Computed values

compound & symmetry & method & result \\
\hline
NbPt8Zn2 & C2/m & r2SCAN & Drude plasma frequency 3.06 eV; Fermi-surface rms average of v$_F$ 2.77 ×10⁵ m/s; bulk resistivity × electron mean free path 16.5 ×10⁻¹⁶ Ω m²; minimum plasma energy ħω_p 2.71 eV; plasma frequency along the direction where it is highest 3.32 eV; resistivity–mean free path product along the best axis 14.2 ×10⁻¹⁶ Ω m² \\
In$_3$Te$_2$Se$_2$ & C2/m & r2SCAN+rVV10 & Drude plasma frequency 3.48 eV; Fermi-surface rms average of v$_F$ 7.95 ×10⁵ m/s; bulk resistivity × electron mean free path 33.4 ×10⁻¹⁶ Ω m²; minimum plasma energy ħω_p 2.54 eV; plasma frequency along the direction where it is highest 3.94 eV; resistivity–mean free path product along the best axis 26.2 ×10⁻¹⁶ Ω m² \\
Cu2InMnS4 & I-42m & r2SCAN & Drude plasma frequency 2.40 eV; Fermi-surface rms average of v$_F$ 3.24 ×10⁵ m/s; bulk resistivity × electron mean free path 31.1 ×10⁻¹⁶ Ω m²; minimum plasma energy ħω_p 2.35 eV; plasma frequency along the direction where it is highest 2.48 eV; resistivity–mean free path product along the best axis 29.0 ×10⁻¹⁶ Ω m² \\
Li4RhH6 & R-3c & r2SCAN & Drude plasma frequency 3.35 eV; Fermi-surface rms average of v$_F$ 4.39 ×10⁵ m/s; bulk resistivity × electron mean free path 20.4 ×10⁻¹⁶ Ω m²; minimum plasma energy ħω_p 3.34 eV; plasma frequency along the direction where it is highest 3.38 eV; resistivity–mean free path product along the best axis 19.0 ×10⁻¹⁶ Ω m² \\
YNiBi & P6$_3$mc & r2SCAN & Drude plasma frequency 1.05 eV; Fermi-surface rms average of v$_F$ 3.15 ×10⁵ m/s; bulk resistivity × electron mean free path 210 ×10⁻¹⁶ Ω m²; minimum plasma energy ħω_p 0.75 eV; plasma frequency along the direction where it is highest 1.16 eV; resistivity–mean free path product along the best axis 197 ×10⁻¹⁶ Ω m² \\
Zr$_5$AgSb$_3$ & P6$_3$/mcm & r2SCAN & Drude plasma frequency 2.71 eV; Fermi-surface rms average of v$_F$ 3.67 ×10⁵ m/s; bulk resistivity × electron mean free path 26.3 ×10⁻¹⁶ Ω m²; minimum plasma energy ħω_p 2.10 eV; plasma frequency along the direction where it is highest 3.63 eV; resistivity–mean free path product along the best axis 15.6 ×10⁻¹⁶ Ω m² \\
MoFeAs$_2$ & Pmc2$_1$ & r2SCAN & Drude plasma frequency 2.57 eV; Fermi-surface rms average of v$_F$ 2.79 ×10⁵ m/s; bulk resistivity × electron mean free path 22.2 ×10⁻¹⁶ Ω m²; minimum plasma energy ħω_p 1.58 eV; plasma frequency along the direction where it is highest 2.95 eV; resistivity–mean free path product along the best axis 17.0 ×10⁻¹⁶ Ω m² \\
K$_4$InNp$_3$Se$_8$ & R-3m & r2SCAN+rVV10 & Drude plasma frequency 0.51 eV; Fermi-surface rms average of v$_F$ 1.72 ×10⁵ m/s; bulk resistivity × electron mean free path 476 ×10⁻¹⁶ Ω m²; minimum plasma energy ħω_p 0.24 eV; plasma frequency along the direction where it is highest 0.60 eV; resistivity–mean free path product along the best axis 345 ×10⁻¹⁶ Ω m² \\
Y2Ir2Ag & Immm & r2SCAN & Drude plasma frequency 4.10 eV; Fermi-surface rms average of v$_F$ 5.25 ×10⁵ m/s; bulk resistivity × electron mean free path 16.5 ×10⁻¹⁶ Ω m²; minimum plasma energy ħω_p 3.72 eV; plasma frequency along the direction where it is highest 4.72 eV; resistivity–mean free path product along the best axis 13.0 ×10⁻¹⁶ Ω m² \\
YMgInGa & Pmmm & r2SCAN & Drude plasma frequency 5.28 eV; Fermi-surface rms average of v$_F$ 8.99 ×10⁵ m/s; bulk resistivity × electron mean free path 16.6 ×10⁻¹⁶ Ω m²; minimum plasma energy ħω_p 5.20 eV; plasma frequency along the direction where it is highest 5.36 eV; resistivity–mean free path product along the best axis 15.8 ×10⁻¹⁶ Ω m² \\
NiTeSe & Cm & r2SCAN+rVV10 & Drude plasma frequency 3.16 eV; Fermi-surface rms average of v$_F$ 4.47 ×10⁵ m/s; bulk resistivity × electron mean free path 23.1 ×10⁻¹⁶ Ω m²; minimum plasma energy ħω_p 2.39 eV; plasma frequency along the direction where it is highest 3.62 eV; resistivity–mean free path product along the best axis 17.5 ×10⁻¹⁶ Ω m² \\
HoIr3B2 & P6/mmm & r2SCAN & Drude plasma frequency 4.29 eV; Fermi-surface rms average of v$_F$ 5.83 ×10⁵ m/s; bulk resistivity × electron mean free path 16.7 ×10⁻¹⁶ Ω m²; minimum plasma energy ħω_p 3.31 eV; plasma frequency along the direction where it is highest 5.77 eV; resistivity–mean free path product along the best axis 9.81 ×10⁻¹⁶ Ω m² \\
SrMg$_{10}$Zn$_2$ & Fmmm & r2SCAN & Drude plasma frequency 4.70 eV; Fermi-surface rms average of v$_F$ 7.07 ×10⁵ m/s; bulk resistivity × electron mean free path 17.0 ×10⁻¹⁶ Ω m²; minimum plasma energy ħω_p 4.23 eV; plasma frequency along the direction where it is highest 5.42 eV; resistivity–mean free path product along the best axis 14.3 ×10⁻¹⁶ Ω m² \\
Cu$_2$AgSn & Fm-3m & r2SCAN & Drude plasma frequency 7.56 eV; Fermi-surface rms average of v$_F$ 12.6 ×10⁵ m/s; bulk resistivity × electron mean free path 10.9 ×10⁻¹⁶ Ω m² \\
Sr2Zn4Ge3Si & P-4m2 & r2SCAN & Drude plasma frequency 4.99 eV; Fermi-surface rms average of v$_F$ 9.92 ×10⁵ m/s; bulk resistivity × electron mean free path 21.5 ×10⁻¹⁶ Ω m²; minimum plasma energy ħω_p 1.64 eV; plasma frequency along the direction where it is highest 6.00 eV; resistivity–mean free path product along the best axis 15.2 ×10⁻¹⁶ Ω m² \\
La$_4$Rh$_7$Sb$_6$ & Im-3m & r2SCAN & Drude plasma frequency 2.22 eV; Fermi-surface rms average of v$_F$ 2.64 ×10⁵ m/s; bulk resistivity × electron mean free path 27.4 ×10⁻¹⁶ Ω m² \\
HfTiNi & Cmcm & r2SCAN & Drude plasma frequency 4.05 eV; Fermi-surface rms average of v$_F$ 3.78 ×10⁵ m/s; bulk resistivity × electron mean free path 12.0 ×10⁻¹⁶ Ω m²; minimum plasma energy ħω_p 3.90 eV; plasma frequency along the direction where it is highest 4.22 eV; resistivity–mean free path product along the best axis 11.1 ×10⁻¹⁶ Ω m² \\
HfTiMoAl & F-43m & r2SCAN & Drude plasma frequency 3.53 eV; Fermi-surface rms average of v$_F$ 3.43 ×10⁵ m/s; bulk resistivity × electron mean free path 14.5 ×10⁻¹⁶ Ω m² \\
Ta$_4$GaC$_3$ & P6$_3$/mmc & r2SCAN & Drude plasma frequency 4.03 eV; Fermi-surface rms average of v$_F$ 5.17 ×10⁵ m/s; bulk resistivity × electron mean free path 17.0 ×10⁻¹⁶ Ω m²; minimum plasma energy ħω_p 3.69 eV; plasma frequency along the direction where it is highest 4.20 eV; resistivity–mean free path product along the best axis 15.7 ×10⁻¹⁶ Ω m² \\
BaCaPdAl & R3m & r2SCAN+rVV10 & Drude plasma frequency 3.49 eV; Fermi-surface rms average of v$_F$ 4.53 ×10⁵ m/s; bulk resistivity × electron mean free path 20.3 ×10⁻¹⁶ Ω m²; minimum plasma energy ħω_p 2.24 eV; plasma frequency along the direction where it is highest 3.97 eV; resistivity–mean free path product along the best axis 16.2 ×10⁻¹⁶ Ω m² \\
PtSb & P2$_1$/m & r2SCAN & Drude plasma frequency 7.10 eV; Fermi-surface rms average of v$_F$ 9.39 ×10⁵ m/s; bulk resistivity × electron mean free path 9.92 ×10⁻¹⁶ Ω m²; minimum plasma energy ħω_p 6.16 eV; plasma frequency along the direction where it is highest 8.10 eV; resistivity–mean free path product along the best axis 7.83 ×10⁻¹⁶ Ω m² \\
La$_4$Ru$_2$Zn$_3$ & C2/m & r2SCAN & Drude plasma frequency 2.72 eV; Fermi-surface rms average of v$_F$ 3.11 ×10⁵ m/s; bulk resistivity × electron mean free path 22.7 ×10⁻¹⁶ Ω m²; minimum plasma energy ħω_p 2.07 eV; plasma frequency along the direction where it is highest 3.48 eV; resistivity–mean free path product along the best axis 15.1 ×10⁻¹⁶ Ω m² \\
Ba$_5$Al$_5$Sb & P-6m2 & r2SCAN & Drude plasma frequency 0.90 eV; Fermi-surface rms average of v$_F$ 2.44 ×10⁵ m/s; bulk resistivity × electron mean free path 156 ×10⁻¹⁶ Ω m²; minimum plasma energy ħω_p 0.81 eV; plasma frequency along the direction where it is highest 0.94 eV; resistivity–mean free path product along the best axis 149 ×10⁻¹⁶ Ω m² \\
Ca2LaCBi & P4/mmm & r2SCAN+rVV10 & Drude plasma frequency 2.52 eV; Fermi-surface rms average of v$_F$ 4.41 ×10⁵ m/s; bulk resistivity × electron mean free path 37.1 ×10⁻¹⁶ Ω m²; minimum plasma energy ħω_p 2.16 eV; plasma frequency along the direction where it is highest 3.13 eV; resistivity–mean free path product along the best axis 22.2 ×10⁻¹⁶ Ω m² \\